{"formula": "CaNbRh2", "case": "(110) film, about 9 Å thick (on the ordered crystal's own axes), with Sr for the outermost Ca", "xc": "rev-vdW-DF2", "work function Φ [eV]": 3.3}
{"formula": "In3BiTe4", "sg": "I4/mmm", "case": "(100) surface, 6.2 Å film", "xc": "DFT-r2SCAN", "remark": "doubtful", "work function Φ [eV]": 4.3}
{"formula": "Al3 Pd2 Rh1 Zr3(10-10) surface", "sg": "P-62m, no. 189", "case": "18.5 Å thick film", "xc": "DFT-PBEsol", "work function Φ [eV]": 3.8}
{"formula": "Pt1 Se2", "case": "gallium-for-platinum substitution (Ga_Pt) in a sheet, 1 in every 12 substituted", "xc": "DFT-r2SCAN", "work function Φ [eV]": 5.9}
{"formula": "Ga1 Pt5 Zn4(110) surface", "sg": "P4/mmm, no. 123", "case": "8.0 Å thick film", "xc": "rev-vdW-DF2", "work function Φ [eV]": 4.9}
{"formula": "Ni4 Ti1(110) surface", "sg": "I4/m, no. 87", "case": "15.9 Å thick film", "xc": "DFT-r2SCAN", "work function Φ [eV]": 4.4}
{"formula": "CoCu2", "sg": "P2/m", "case": "(001) surface, 18.5 Å film", "xc": "HSEsol", "work function Φ [eV]": 4.9}
{"formula": "Pt3 Ti2 Zn2(0001) surface", "sg": "R-3m, no. 166", "case": "13.2 Å thick film", "xc": "DFT-HSE06", "work function Φ [eV]": 4.4}
{"formula": "Co1 Cu1 Sn6(10-10) surface", "sg": "R-3, no. 148", "case": "7.0 Å thick film", "xc": "DFT-PBEsol", "work function Φ [eV]": 4.2}
{"formula": "Cr4 Ni1 V5(101) surface", "sg": "P4/mmm, no. 123", "case": "11.3 Å thick film", "xc": "DFT-HSE06", "work function Φ [eV]": 3.6}
{"formula": "LaNiSb", "sg": "P63/mmc", "case": "(11-20) surface, 10.9 Å film", "xc": "DFT-r2SCAN", "work function Φ [eV]": 3.6}
{"formula": "Ca1 Pt2 Sc1 Ti1(100) surface", "sg": "I-4m2, no. 119", "case": "10.9 Å thick film", "xc": "DFT-HSE06", "work function Φ [eV]": 3.3}